- single Mg-for-Ni substitution 4.3 Å under the terminating Al plane of NiAl(100): RPBE on rescaled rev-vdW-DF2 geometries (remark: the same calculation in rev-vdW-DF2 missed its lab check on pure metals; the clean slab may be magnetic) substitution energy (Mg taken from solid Mg, Ni returned to ferromagnetic solid Ni) 2.06 eV
- ordinary near-interfacial Si-Si bond in atomistic model 3 of SiO₂ on a Si(001) substrate, 1.6 Å into the Si from interface 1, total charge 0, reaction: Si-Si + NH3 → Si-NH2 + H-Si: r²SCAN + transition-state theory with a kT/h prefactor (remark: one path at one site in one model; more than one step, with one saddle converged; not checked against measurements) log10 of the zero-point-corrected forward rate per second (at 125 °C) -19.9, log10 of the zero-point-corrected forward rate per second (at 400 °C) -6.3, log10 of the zero-point-corrected reverse rate per second (at 125 °C) -7.7, log10 of the zero-point-corrected reverse rate per second (at 400 °C) 0.9
- amorphous InGaZnO₄ with a surface OH density of 6.9 nm⁻², band of the Al-O stretch of OH bonded to Al and In (2 modes per cell) at the reacting site before the step O-H* + O-AlMe2* → (O)2AlMe* + CH4 (earlier: AlMe3 monomer binds at O-H and loses Me as CH4), cell area 1.2 nm²: r²SCAN+rVV10 (remark: one small patch, and a learned potential made the glass; noisy force constants) Cartesian force constant between the bond's two atoms (along the bond) 8.9 eV/Å², share of the named motion in the band 38 %
- 4H-silicon carbide, complex of a vanadium substitutional on Si and a F substitutional on C, 4H polytype, charge +1, spin 3/2, on the hexagonal site of C and the quasi-cubic site of Si, about C1 symmetry, nucleus: Si with 4 C at 1.85 to 1.89 Å, 3.16 Å from the atom with the most spin: DD-PBE0 on HSE06 geometries (remark: this charge is never the stable one; a state with opposed spins is lower; the ground state is unsure) net spin on the atom (in its Voronoi cell) 0.013 electrons
- aminated m-HfO₂(001) (bridging NH₂: 3.8 nm⁻², bridging OH: 3.8 nm⁻²), band of the antisymmetric Hf-O stretch of OH bonded to two Hf (mixed with the antisymmetric Hf-N stretch of NH bonded to three Hf; one mode per cell) at the reacting site after the step N-H* + HfCl4 → N-HfCl3* + HCl, cell area 1.1 nm²: rev-vdW-DF2 (remark: not checked against measurements; the product may have lower forms; less sure, as it couples to atoms that were held) infrared intensity (per cell, field normal to the surface) 3.0 km/mol
- Ge at the (10-13)[1-210] symmetric tilt grain boundary in hcp Ru, one solute atom per 0.67 nm²: r2SCAN (remark: not checked against measurements; the host has moments that may be an artifact) free-surface segregation energy from a substitutional site in bulk Ru (negative if bound) (solute left where the cleavage finds it) -2.19 eV
- nitrided SiO₂ on Si₀.₇₅Ge₀.₂₅(110) strained in-plane to match Si, N dangling bond (backed by two Si) (charge +1; 0.2 Å into the Si0.75Ge0.25 from the interface; nearest its centre are N at 0.0 Å, Si at 1.7 Å and Si at 1.7 Å) in a stack: PBEsol on HSE06 geometries (remark: atoms' shifts narrowly missed their lab check; one small model of the interface; the defect has rebonded away from its first site) initial-state O 1s binding-energy shift caused by the defect (one atom 2.8 Å from the defect's centre, the higher in value of 2 sorts there) 0.59 eV, initial-state Si 2p binding-energy shift caused by the defect (one atom 3.0 Å from the defect's centre) 0.28 eV, initial-state Si 2p binding-energy shift caused by the defect (one atom 3.4 Å from the defect's centre) 0.45 eV, initial-state Si 2p binding-energy shift caused by the defect (one atom 3.6 Å from the defect's centre) 0.47 eV, initial-state O 1s binding-energy shift caused by the defect (one atom 3.6 Å from the defect's centre) 0.44 eV, initial-state Si 2p binding-energy shift caused by the defect (one atom 3.7 Å from the defect's centre) 0.70 eV
- parallel bilayer of GaSe-type AlS on GaS in AbbA BccB stacking, site order bottom to top, uppercase = anion, coherently strained layers: optB86b-vdW (remark: not checked against measurements) valence band maximum relative to the vacuum above -6.144 eV, conduction band minimum relative to the vacuum above -4.294 eV
- α-cristobalite SiO₂(101) at a hydroxyl coverage of 4.9 nm⁻² (one OH per silanol Si), reaction In-O-H* + TiCl4 → In-O-TiCl3* + HCl (next cycle's ligand exchange; following O-H* + InMe3 → O-InMe2* + CH4 and then O-InMe2* + H2O → O-InMe(OH)* + CH4 and then O-InMe(OH)* + H2O → O-In(OH)2* + CH4; the grafted In is bonded to one O and one OH of the surface), 1.63 nm² supercell: r²SCAN+rVV10 (remark: other bonds change too; the starting surface has a lower form) H-Cl distance at the transition state (a bond that the reaction forms) 1.62 Å, Ti-O distance at the transition state (a bond that the reaction forms) 1.83 Å, O-H distance at the transition state (a bond that the reaction breaks) 1.15 Å, Ti-Cl distance at the transition state (a bond that the reaction breaks) 3.15 Å, lower bound on the transition state's imaginary frequency 200 cm-1
- P segregated to the coincidence interface between Cu(111) and C-terminated 3C-SiC(1̄1̄1̄), one impurity atom per 0.72 nm², near-coincidence match of 13:9 surface cells, in-plane rotation 13.9°, misfit accommodated by straining SiC -1.4% and -1.4%: PBEsol (remark: the same calculation in r2SCAN missed its lab check; an idealized interface, with no sites tried inside the SiC) Rice-Wang change in the work of separation per solute atom (negative if embrittling) (solute on the Cu fracture surface) -0.06 eV
- initially bare Rh(111), after adsorbing 4.0 S per nm², 0.75 nm² cell: r²SCAN+rVV10 (remark: from a provisional projection; r2SCAN+rVV10's magnetism here may be an artefact) mean ICOHP of the intact back bonds to Rh before the modification (surface Rh bonded to 1 S of the added atoms) -1.27 eV, mean ICOHP of the intact back bonds to Rh after the modification (surface Rh bonded to 1 S of the added atoms) -1.15 eV
- aqueous-phase deprotonation step [Sn(C₆H₄O₂)(H₂O)₂] → [Sn(C₆H₄O₂)(OH)]⁻ + H₂O + H⁺, ligand, in any protonation state: catecholate: PBE0-D3(BJ)/SMD//B3LYP-D4 with 12 explicit outer waters (remark: the same calculation in ωB97M-V/SMD missed its lab check; the method's mean absolute error on like measurements is 2.2 log units) pKa at 25 °C 5.2
- the aqueous cleavage of the Sn-O bond of SnF3-OSi(OH)3 (a cluster model of a silicate of Sn) by HCl, 3 further explicit waters, etchant at 1 mol/L, its parts already together, a path on which the metal first binds the new group: ωB97M-V/SMD//B3LYP-D4 (remark: this method missed its lab check; the metal has fewer neighbors than in many solids, so may react far more easily than its film; the metal may hold too few waters; ωB97M-V's barriers on metals are below measured ones; forms with a further bridge, which can be much lower, were left out) gas-phase electronic part of the Gibbs energy barrier at 25 °C 62.8 kJ/mol, continuum solvation part of the Gibbs energy barrier at 25 °C -17.9 kJ/mol, zero-point part of the Gibbs energy barrier at 25 °C -2.2 kJ/mol, thermal enthalpy part of the Gibbs energy barrier at 25 °C 0.9 kJ/mol, entropic (-TΔS) part of the Gibbs energy barrier at 25 °C -1.7 kJ/mol
- reaction SiCl4* → SiCl3* + Cl* on Si-terminated PtSi(011) (axes b < a < c) precovered with 3.8 CH3 per nm², surface cell area 1.58 nm²: r²SCAN+rVV10//rev-vdW-DF2 (remark: the same calculation in rev-vdW-DF2 missed its lab check on clean surfaces' barriers; the saddle is mainly another motion than the bond's breaking; it binds differently on the clean surface) energy of the transition state less that on the clean surface, both relative to the gas -0.14 eV
- zinc-blende SiGe (F-43m), Tc on Si's site, an ordered alloy, in its lowest form at each charge: r2SCAN (remark: not checked against measurements) relaxation volume (charge -1, Fermi level at the valence band top) 1.7 Å³, relaxation volume (charge -1, Fermi level at the conduction band bottom) 4.5 Å³, slope of the formation energy with tensile biaxial strain in the (001) plane (charge -1, Fermi level at the valence band top) -12 meV/%, slope of the formation energy with tensile strain under uniaxial stress along [110] (charge -1, Fermi level at the valence band top) -6 meV/%
- In-Ga-Zn oxide (amorphous, 1:3:2 metal atomic ratio), O atom (neighbours Ga at 1.86 Å (which has 4 O), Ga at 2.04 Å (5 O), Zn at 2.14 Å (5 O), In at 2.41 Å (6 O); 2.33 Å from the defect) at an O vacancy (charge +2; the missing O was bonded to 2 Ga and 1 Zn; nearest metals Ga at 2.0 Å, Zn at 2.2 Å, Ga at 2.2 Å, Ga at 2.9 Å and Ga at 2.9 Å), 1 eV broadening applied, energy calibrant: measured ZnO peak: r²SCAN with a full core hole (remark: such values missed their lab check; a learned potential made the glass) onset of the O K-edge absorption (where the cross-section reaches 0.25 Mb) 532.34 eV, centroid of the O K-edge absorption (over 528 to 548 eV) 538.11 eV, peak energy of the O K-edge absorption (1st of 2 peaks) 534.2 eV, peak energy of the O K-edge absorption (2nd of 2 peaks) 538.5 eV
- bilayer of GaSe-type Ga2SSe (Se-Ga-Ga-S from the bottom) on SnS2 in AbC BccB stacking, site order bottom to top, uppercase = anion, coherently strained layers: HSE06-D3(BJ) on r²SCAN+rVV10 geometries (remark: not checked against measurements) electrostatic potential step (vacuum above minus below) -175.4 mV
- otherwise H-passivated Ge(110) surface, reaction InCl3(g) → InCl2* + Cl* (dissociative adsorption) at two bonded surface atoms (bare Ge and bare Ge), 1.36 nm² surface cell: RPBE//r²SCAN+rVV10 (remark: not checked against measurements) adsorption energy before reaction (negative if bound) -0.19 eV, reaction energy (from the separated reactants to the product) -1.16 eV
- HfZrO₄ (HZO) (Pc, #7), Au substitutional on Hf, polar orthorhombic phase, Hf and Zr in alternate (001) planes, charge -2, spin 1/2, about C1 symmetry, nucleus: O with 1 Hf at 2.01 Å, 1 Zr at 2.10 Å and 1 Au at 2.16 Å, 2.16 Å from the atom with the most spin: r²SCAN on HSE06 geometries (remark: in a test radical the isotropic part was over 25% off the all-electron value) isotropic ¹⁷O hyperfine coupling a -74.1 MHz, axial ¹⁷O hyperfine coupling b (A∥ = a + 2b) -19.0 MHz
- Cr in bcc Mo at the Σ = 3 symmetric tilt boundary, GB plane (111), rotation axis [11̄0], A = 0.69 nm² per solute: r2SCAN (remark: this method missed its lab check) segregation energy from a substitutional site in bulk Mo (negative if bound) (most stable site) -0.66 eV
- Ti₂N (dititanium nitride) (P4₂/mnm, #136), iodine trapped by the nitrogen vacancy, I coordination: 8 Ti + 3 N, off-lattice host Ti: RPBE on rescaled r²SCAN geometries (remark: not checked against measurements; the lowest interstitial has a host atom off its site, which may take a high barrier to reach; in the undisturbed crystal it would dissolve less, bind to vacancies more strongly and perhaps move faster; the small cell strains the interstitial, raising its energy) binding energy of interstitial I to the vacancy (positive if they attract, without zero-point energy) 1.19 eV, binding energy of interstitial I to the vacancy (positive if they attract, with zero-point energy from r2SCAN) 1.19 eV
- GaN (gallium nitride), complex of a N interstitial and an In substitutional on Ga, total magnetization (μB): 2 for q = +1, 1 for q = 0, metastable minimum for q = 0: HSE06 (remark: the pair isn't bound at some charges) transition level above valence band (+1/0) 2.02 eV, transition level below conduction band (+1/0) 1.19 eV
- indium dangling bond with two P neighbours and one O neighbour plus an added F atom, near an Al₂O₃/InP(001) (In-terminated) interface, depth 0.3 Å in InP from interface 2, between its lower cation-terminated (001) face and Al₂O₃: HSE06 (remark: one site in one model; shallow levels aren't counted; a lower structure may be missing; the passivant also bonds to other atoms) stable charge across the gap of InP 0.00 e
- tetragonal SrTiO3 (I4/mcm), Cr on Ti's site, net spin 1 μB at charge +1 and 2 μB at charge 0: HSE06 (remark: depends on the cell's size; may include a distortion of the host itself; such values missed their lab check) relaxation energy (charge +1, from the geometry of charge 0) 1.08 eV, Huang Rhys factor (charge +1, from the geometry of charge 0) 26, effective phonon energy (charge +1, along the +1/0 configuration coordinate) 34 meV, relaxation energy (charge 0, from the geometry of charge +1) 1.24 eV, Huang Rhys factor (charge 0, from the geometry of charge +1) 31, effective phonon energy (charge 0, along the +1/0 configuration coordinate) 33 meV
- gas-phase proton-transfer reaction Ga(CH₃)₃ + PH₃ → Ga(CH₃)₂(PH₂) + CH₄: CCSD(T)//ωB97X-D3(BJ) (remark: the same calculation in ωB97M-V missed its lab check on activation energies; its basis overbinds saddles with such heavy atoms, so the barrier is probably too low) activation enthalpy at 298 K (from separated reactants, singlet path) 107.9 kJ/mol
- SiFN(CH₃)₂ adsorbed on the (131) surface of C54-phase TiSi₂ with mixed Si/Ti termination (lattice parameters a < b < c): r²SCAN+rVV10//rev-vdW-DF2 (remark: the same calculation in rev-vdW-DF2 missed its lab check) formation energy (against CH4(g), NH3(g), SiH4(g), HF(g) and H2(g)) -1.60 eV
- rutile titanium dioxide (P4₂/mnm, #136), Ir substitutional on Ti, charge +1, spin 1, about D2h symmetry, nucleus: O with 1 Ir at 1.91 Å and 2 Ti at 2.04 to 2.05 Å, 1.91 Å from the atom with the most spin, mean of 2 alike: HSE06 isotropic ¹⁷O hyperfine coupling a -5.22 MHz, axial ¹⁷O hyperfine coupling b (A∥ = a + 2b) -7.81 MHz, quadrupole coupling eQVzz/h of ¹⁷O -4.47 MHz, field-gradient asymmetry η 0.36, net spin on the atom (in its Voronoi cell) 0.178 electrons, net s spin on the atom (in its PAW sphere) 0.002 electrons
- Br-adsorbed GaAs(110) (θ = 3.0 Br/nm², initially adsorbate-free surface), removal of one surface atom as AsBr3(g), 1.35 nm² surface cell: rev-vdW-DF2//r²SCAN+rVV10 (remark: not checked against measurements; a rebuilt layer, which a real surface needn't reach; an upper bound) removal energy (at the easiest site found, with any ligands taken from the surface) 4.00 eV
- Al₅W (P6₃22, #182), complex of a missing W atom and N at an interstitial site: PBEsol (remark: not checked against measurements) formation energy relative to that of N's most stable site (extreme Al-rich limit, where a native defect costs no energy) 0.96 eV, formation energy relative to that of N's most stable site (extreme W-rich limit, where a native defect costs no energy) 3.42 eV, formation energy relative to that of N's most stable site (chemical potentials midway between their two extremes) 2.19 eV
- dissociation of adsorbed SiH₃Cl into adsorbed SiH₃ and Cl on F-covered, Si-terminated tetragonal MoSi₂(112) (16.9 F nm⁻²), surface cell area 1.24 nm²: harmonic transition-state theory on optB88-vdW//rev-vdW-DF2 (remark: the same calculation in rev-vdW-DF2 missed its lab check on clean surfaces' barriers; the layer has a lower arrangement that the search missed; the surface itself rearranges; may include a further rebuilding of the surface) log10 of the reaction probability per collision from the gas (300 °C, if the layer doesn't block it) -25.4
- AlN (P63mc), ordered alloy with Si on 1 of 8 N sites, wurtzite structure, neutral Al8N7Si cell of symmetry P3m1, in tension along [0001], other stresses relaxed: r2SCAN strain energy (at 10.6% tensile strain) 108.6 meV/atom, strain energy (at 11.2% tensile strain) 119.8 meV/atom
- Hf₀.₅Zr₀.₅O₂ with the monoclinic P21/c structure and dual cation substitution by Al (12.5%) and Mo (6.25%), 0 GPa, Hf₁₃Zr₁₃Al₄Mo₂O₆₄ quasirandom supercell, single configuration: r2SCAN (remark: not checked against measurements) energy relative to the polar Pca21 phase -61.3 meV per formula unit